Calculated properties

tetragonal In4Pd5Zr [No. 123] by r2SCAN -> average Zr Bader charge 1.72 e, average Pd Bader charge -0.78 e, average In Bader charge 0.55 e
orthorhombic AgPd5Ca6 [No. 65] by r2SCAN -> calcium 3d density of states at the Fermi energy per eV per calcium atom 0.24, palladium 4d density of states at the Fermi energy per eV per palladium atom 0.10, silver 4d density of states at the Fermi energy per eV per silver atom 0.018
rhombohedral AgAl3B4O12 [No. 155] by r2SCAN -> silver 4d density of states at the Fermi energy per eV per silver atom 0.41, aluminum 3p density of states at the Fermi energy per eV per aluminum atom 0.003, boron 2p density of states at the Fermi energy per eV per boron atom 0.004, oxygen 2p density of states at the Fermi energy per eV per oxygen atom 0.14
monoclinic Sn3PdLa2 [No. 8] by r2SCAN -> principal EFG component Vzz at the Pd site 3.05 ×10²¹ V/m², (Vxx − Vyy)/Vzz at the Pd site 0.65, magnitude of CQ(Pd) 48.7 MHz, maximum palladium nuclear quadrupole resonance (NQR) frequency 13.6 MHz
trigonal Zn4Au9Ag2 [No. 164] by r2SCAN -> silver 4d density of states at the Fermi energy per eV per silver atom 0.043, gold 5d density of states at the Fermi energy per eV per gold atom 0.069, zinc 3d density of states at the Fermi energy per eV per zinc atom 0.005
tetragonal Cu4IrZr5 [No. 123] by r2SCAN -> DOS at the Fermi level (SOC included) 0.62 per eV per atom, atomization energy per atom with SOC 5.26 eV/atom
trigonal In2Nb3ScC2 [No. 156] by r2SCAN -> formation energy -0.60 eV/atom
Na2HAsO4 [P21] by r2SCAN -> electron occupation of the 1s subshell per hydrogen atom 0.4, occupied H 1s band center relative to the valence band maximum -6.43 eV, electron occupation of the 4s subshell per arsenic atom 0.5, occupied As 4s band center relative to the valence band maximum -7.85 eV, electron occupation of the 4p subshell per arsenic atom 1.2, occupied As 4p band center relative to the valence band maximum -3.99 eV
orthorhombic Tl3FrBr4 [No. 65] by HSE06 -> calculated bandgap 3.36 eV
cubic SnCuNiMg [No. 216] by r2SCAN -> formation energy -0.14 eV/atom
tetragonal Mg2Y3La [No. 123] by r2SCAN -> ħω_p 2.99 eV, RMS Fermi velocity 3.25 ×10⁵ m/s, ρλ 19.2 ×10⁻¹⁶ Ω m², lowest Drude plasma frequency 2.36 eV, maximum plasma energy ħω_p 3.25 eV, best-axis ρλ 16.6 ×10⁻¹⁶ Ω m²
monoclinic Co2Ni5Li5O12 [No. 5] by r2SCAN+U -> atomic volume 8.4 Å3/atom
orthorhombic Bi3Zn2Sr2 [No. 63] by r2SCAN+rVV10 -> first-neighbor distance r(Zn–Zn) 2.65 Å, nearest-neighbour Zn–Bi distance 2.75 Å, nearest-neighbour Sr–Bi distance 3.43 Å, nearest-neighbour Sr–Zn distance 3.43 Å
monoclinic CoSr3Sb2O9 [No. 12] by r2SCAN+U -> convex hull distance ΔE_hull 0.0 meV per atom, mass density 6.13 g cm⁻³, formation energy with SOC -2.376 eV/atom
rhombohedral ordered PtGa0.25Al0.75 [No. 146] by r2SCAN -> electron occupation of the 3p subshell per aluminum atom 2.2, centre of gravity of the occupied Al 3p states with respect to the Fermi energy -4.65 eV
tetragonal OsNd2O5 [No. 87] by r2SCAN -> formation energy -2.78 eV/atom
monoclinic Y4N2Te2Se [No. 12] by HSE06 -> calculated lowest direct bandgap 1.14 eV, calculated Eg (with SOC) 1.04 eV, calculated min. direct gap (incl. SOC) 1.10 eV
Ba2LuO4 [I4/mmm] by r2SCAN -> local magnetic moment on Lu 0.13 μ_B
Au2GeTe3 [Imm2] by r2SCAN+rVV10 -> bulk modulus K 58 GPa
orthorhombic Ni3Y2Si5 [No. 72] by r2SCAN -> principal EFG component Vzz at the Y site 2.96 ×10²¹ V/m², (Vxx − Vyy)/Vzz at the Y site 0.84
monoclinic Ni8ScP2 [No. 12] by r2SCAN -> unscreened free-carrier plasma energy ħω_p 3.41 eV, minimum Drude plasma frequency over polarization directions 2.96 eV, position of the lowest plasmon resonance 18.82 eV, plasmonic FOM (−Re ε/Im ε) at 633 nm 0.34, fraction of incident sunlight absorbed by an opaque specimen 36 %, daylight transmission at 10 nm thickness 25 %
tetragonal Ni2LaGeAs [No. 129] by r2SCAN -> centre of gravity of the occupied As 4p states with respect to the Fermi energy -3.99 eV
tetragonal AgTe2Se [No. 139] by r2SCAN+rVV10 -> absorption cross section per unit volume of a small sphere in water from 400 to 700 nm 42 μm²/μm³, absorption cross section per unit volume of a small sphere in water from 700 to 1350 nm 1.2 μm²/μm³
rhombohedral ZnGdPO [No. 166] by r2SCAN -> largest sphere-integrated spin magnetic moment 6.85 μ_B
trigonal Zn2Pd3Zr [No. 164] by r2SCAN -> nearest-neighbour Pd–Zn distance 2.53 Å, nearest-neighbour Zr–Pd distance 2.73 Å
orthorhombic ZnAu3La4 [No. 25] by r2SCAN -> C11 80.5 GPa, C12 50.6 GPa, C13 50.0 GPa, C22 89.0 GPa, C23 51.6 GPa, C33 87.8 GPa
tetragonal SiO2 (silica) [No. 82] by r2SCAN shifted to the HSE06 gap -> real part of the refractive index at 589 nm with the electric field perpendicular to c 1.43, index of refraction along c at a wavelength of 589 nm 1.44; vs measured: SiO2 (quartz, P3121): refractive index = 1.46 (single crystal, at 4300 nm, in the basal plane); SiO2 (α quartz, P3121): refractive index = 1.55 (single crystal, at 589 nm, along c)
trigonal KTaP2O8 [No. 147] by r2SCAN + spin-orbit coupling -> hole-band spin splitting 0.00 meV, valence-band spin-splitting strength αv 0.00 eV Å, conduction-band spin splitting 0.00 meV, SOC-induced spin-splitting parameter α (conduction band) 0.00 eV Å
orthorhombic Ga2Ag3Ba [No. 63] by r2SCAN -> atomic volume 22.3 Å3/atom
hexagonal SnZr6O2F22 [No. 186] by r2SCAN -> VB1–VB2 splitting 0.00 eV
Rb8Au2O3 [C2/m] by r2SCAN+rVV10 -> electron density-of-states effective mass 0.52 m_e, effective density of states in the conduction band at 300 K 9.4e+18 cm^-3, splitting between the lowest and second-lowest conduction bands 0.56 eV, effective hole mass 12 m_e, mdh* 13 m_e, effective density of states in the valence band at 300 K 1.1e+21 cm^-3
Bi2ZrS5 [Cmcm] by r2SCAN+rVV10 -> convex hull distance ΔE_hull 120 meV per atom, cohesive energy of the solid 4.14 eV/atom, mass density 4.93 g cm⁻³, formation energy with SOC -0.752 eV/atom